ωB97X-D3(BJ) predicts that gaseous Ir(PMe3)⁻ (singlet, anion of: (trimethylphosphine)iridium) (remark: a ground state's spin is unsure; more diffuse functions might bind the anion more; the ion is at best metastable) has an Ir–P interatomic distance of 2.056 angstrom.